Computed values

PBEsol on HSE06 geometries predicts that a complex of Ta replacing Hf and Sc replacing Hf (Ta_Hf–Sc_Hf) in monoclinic hafnium oxide (charge +1, spin 1/2, about C1 symmetry, nucleus: Hf with 7 O at 2.04 to 2.24 Å, 2.24 Å from the atom with the most spin) has a net spin on the atom (in its Voronoi cell) of -0.009 electrons.